Calculated properties

lanthanum hexaboride (LaB6) in No. 221, using the CaB6 cell parameters
functional: PBE
density of states within about 0.2 eV of the Fermi energy: 0.132 states/eV per atom
Hill shear modulus: 131.2 GPa
Hill Young's modulus EH: 315.8 GPa
elastic modulus C11: 478.1 GPa
elastic modulus C12: 27.06 GPa
elastic modulus C44: 89.83 GPa
expt.: unstrained LaB6 (Pm-3m): C11 453 GPa; unstrained LaB6 (Pm-3m): Young's modulus 479 GPa (298 K), C12 18 GPa (single crystal, 200 K, ultrasonic), C44 90.1 GPa (single crystal, 300 K, sound velocity)

TiTaSiGe in No. 47, biaxially strained by -1% in the (010) plane
functional: PBE
density of states within about 0.2 eV of the Fermi energy: 0.467 states/eV per atom
energy difference ΔE with respect to the unstrained lattice: 3.886 meV atom⁻¹
average in-plane stress (tensile positive): -3.970 GPa

Mo2Zr2C3N in R-3m
functional: PBEsol
density of states within about 0.2 eV of the Fermi energy: 0.371 states/eV per atom

TiBiFe2O6 in No. 146
functional: PBEsol
density of states within about 0.2 eV of the Fermi energy: 0.775 states/eV per atom
spin polarization ratio near the Fermi energy: 18.25 %
maximum spin magnetic moment on a single atom: 3.515 μB

Sc2Bi2S3 in No. 166
functional: PBE+D3(BJ)
density of states within about 0.2 eV of the Fermi energy: 0.851 states/eV per atom

InGa3N2As2 in No. 6, biaxially strained by +0.75% in the (001) plane
functional: PBEsol
density of states within about 0.2 eV of the Fermi energy: 0.113 states/eV per atom
energy difference ΔE with respect to the unstrained lattice: 1.074 meV atom⁻¹
average in-plane stress (tensile positive): 1.329 GPa

Al in Fm-3m
functional: LDA
density of states within about 0.2 eV of the Fermi energy: 0.390 states/eV per atom
average Fermi velocity: 15.12 10⁵ m/s
Hill shear modulus: 36.88 GPa
Hill Young's modulus EH: 96.12 GPa
νH: 0.303
vL (polycrystal): 6.801 km s⁻¹
expt.: shear modulus 26.2 GPa (fcc, 99.996 mass% purity), Young's modulus 70 GPa (thin rod), Poisson's ratio 0.34 (face-centered cubic), longitudinal speed of sound 6.26 km/s (293 K, isotropic solid)

MnFeGe2 in No. 4, under uniaxial strain of +1.6% in the [100] direction, other dimensions fixed
functional: PBE
density of states within about 0.2 eV of the Fermi energy: 0.718 states/eV per atom
spin polarization ratio near the Fermi energy: -59.23 %
maximum spin magnetic moment on a single atom: 2.030 μB
energy difference ΔE with respect to the unstrained lattice: 2.522 meV atom⁻¹
uniaxial stress (tension positive): 3.660 GPa